Simulation summary

K2Ni3S4 (space group Fmmm); r2SCAN; nearest neighbours (Ni–S) 2.19 Å; nearest neighbours (K–S) 3.34 Å
MnZrTe3 (space group P21/m); r2SCAN+rVV10; nearest neighbours (Mn–Te) 2.80 Å; nearest neighbours (Zr–Te) 2.97 Å
Cs2CdU3S8 (space group R3m); r2SCAN+rVV10; nearest neighbours (Cd–S) 2.70 Å; nearest neighbours (U–S) 2.70 Å; nearest neighbours (Cs–S) 3.28 Å
TaNb3Ru6 (space group P21/m); r2SCAN; nearest neighbours (Ta–Ru) 2.51 Å; nearest neighbours (Nb–Ru) 2.58 Å
K2Fe(AsO4)2 (space group P-3); r2SCAN+U; nearest neighbours (As–O) 1.67 Å; nearest neighbours (Fe–O) 1.94 Å; nearest neighbours (K–O) 2.64 Å
NbVWMo (space group F-43m); r2SCAN; nearest neighbours (Nb–W) 2.73 Å; nearest neighbours (V–Mo) 2.73 Å
Hf3Zr3FeAl2 (space group P-62m); r2SCAN; nearest neighbours (Zr–Fe) 2.59 Å; nearest neighbours (Hf–Al) 2.94 Å
BaPd4In4 (space group I4/m); r2SCAN; nearest neighbours (Pd–In) 2.66 Å; nearest neighbours (Ba–Pd) 3.39 Å
Pb2In3PaTe6 (space group C2/m); r2SCAN+rVV10; nearest neighbours (Pa–Te) 3.02 Å; nearest neighbours (Pb–Te) 3.24 Å; nearest neighbours (In–Te) 3.26 Å
LiSr2CuAs2 (space group P-6m2); r2SCAN; nearest neighbours (Cu–As) 2.51 Å; nearest neighbours (Li–As) 2.51 Å; nearest neighbours (Sr–Cu) 3.27 Å
Y5InSn2 (space group I4/mcm); r2SCAN; nearest neighbours (Y–Sn) 3.08 Å; nearest neighbours (Y–In) 3.38 Å
RbSrFe2Br8 (space group P1); r2SCAN+U+rVV10; nearest neighbours (Fe–Br) 2.32 Å; nearest neighbours (Sr–Br) 3.01 Å; nearest neighbours (Rb–Br) 3.39 Å
K2AgAsI6 (space group R3); r2SCAN+rVV10; nearest neighbours (Ag–I) 2.75 Å; nearest neighbours (As–I) 2.76 Å; nearest neighbours (K–I) 3.46 Å
CaC2-type SrC2; r2SCAN; nearest neighbours (C–C) 1.25 Å; nearest neighbours (Sr–C) 2.78 Å
AgAu4 (space group I4/m); r2SCAN; nearest neighbours (Ag–Au) 2.91 Å; nearest neighbours (Au–Au) 2.91 Å
CsLiYI5 (space group C2/c); r2SCAN+rVV10; nearest neighbours (Li–I) 2.72 Å; nearest neighbours (Y–I) 3.00 Å; nearest neighbours (Cs–I) 3.72 Å
α-P4S3I2; r2SCAN+rVV10; nearest neighbours (P–S) 2.10 Å; nearest neighbours (P–I) 2.49 Å
Sc4CoRu3 (space group I4/mmm); r2SCAN; nearest neighbours (Sc–Ru) 2.74 Å; nearest neighbours (Sc–Co) 2.77 Å
TlCoGaF6 (space group C2); r2SCAN+U; nearest neighbours (Ga–F) 1.90 Å; nearest neighbours (Co–F) 2.04 Å; nearest neighbours (Tl–F) 2.78 Å
Ag14AuZn (space group Amm2); r2SCAN; nearest neighbours (Ag–Ag) 2.85 Å; nearest neighbours (Ag–Zn) 2.87 Å; nearest neighbours (Au–Zn) 2.88 Å
Ag3Cl2F (space group Cmc21); r2SCAN; nearest neighbours (Ag–F) 2.35 Å; nearest neighbours (Ag–Cl) 2.67 Å
Sb3Se4 (space group C2/m); r2SCAN+rVV10; nearest neighbours (Sb–Se) 2.67 Å
V3MnRu4 (space group R-3m); r2SCAN; nearest neighbours (V–Ru) 2.50 Å; nearest neighbours (Mn–Ru) 2.62 Å
ErAl (space group Pbcm); r2SCAN; nearest neighbours (Al–Al) 2.71 Å; nearest neighbours (Er–Al) 3.02 Å